Simulation summary

Within DFT (r2SCAN), Pt6NiSc (P4/mmm, no. 123) is found to have a shear elastic modulus of 91.6 GPa, a Young's modulus E of 242 GPa, a lateral contraction ratio ν of 0.32, a mass per unit volume of 17.5 g/cc, a bulk modulus (K) of 226 GPa and an AU of 0.30.